Simulation summary

r2SCAN shifted to the HSE06 gap gives CuN7P4 in Pmn21 a direct-transition absorption onset at α = 1 × 10⁴ cm⁻¹ of 4.57 eV, a calculated onset–gap separation (E_onset − E_gap) of 0.11 eV, a direct-transition absorption onset at α = 10 × 10⁴ cm⁻¹ of 4.77 eV, a direct absorption coefficient at 589 nm of 0.00 per μm and a η_max of an ideal 0.5 μm thick solar cell (direct transitions only) of 0.0 %.

DFT-r2SCAN predicts that Ge2IrNi in Pmc21 has a mean Ni Bader volume of 12.1 Å³, a mean Ir Bader volume of 18.3 Å³ and a mean Ge Bader volume of 13.8 Å³.

DFT-r2SCAN gives Zr5MnFe4 in P4/mmm (remark: metallic, and in good metals electrons carry most of the heat) a ratio of bulk to shear moduli (K/G) of 2.40, a longitudinal sound velocity vL of 4.84 km/s, a transverse elastic wave velocity vt of 2.51 km/s, an average sound velocity of 2.81 km/s, a T_Debye of 326 K and a κph,min of 0.84 W/m-K.

DFT-r2SCAN predicts that F6NaRbSn in P-31c has a rubidium 4p occupation number per atom of 6.0, a centre of gravity of the occupied Rb 4p states with respect to the top of the valence band of -5.86 eV, a tin 5s occupation number per atom of 0.5, a centre of gravity of the occupied Sn 5s states with respect to the top of the valence band of -4.57 eV, a tin 5p occupation number per atom of 0.7 and a centre of gravity of the occupied Sn 5p states with respect to the top of the valence band of -2.36 eV.

DFT-r2SCAN gives Cr6GaGe5Sc in Pm a net spin moment of 0.00 μB per atom.

r2SCAN+U gives Br6KTlU in P-31c an unsigned on-site spin magnetic moment (U, w/ SOC) of 1.85 Bohr magnetons and a total spin magnetic moment with spin-orbit coupling of 1.90 μB per formula unit.

DFT-HSE06 predicts that BrCl2Na7O2 in I4/mmm has a calculated bandgap of 3.46 eV.

r2SCAN+rVV10 gives Na2Sn3Te6 in C2/m a small-sphere absorption in water over the 400–700 nm range of 8.7 μm²/μm³ and a small-sphere absorption in water over the 700–1350 nm range of 4.9 μm²/μm³.